DFT results

Compound & Symmetry & Method & Formation energy referenced to the R3 phases of ScInGa$_{2}$O$_{6}$ and ScInAl$_{2}$O$_{6}$ [meV/atom] \\
\hline
rhombohedral AlGaInO$_{6}$Sc & R3 & vdW-DF-cx & 4.996 \\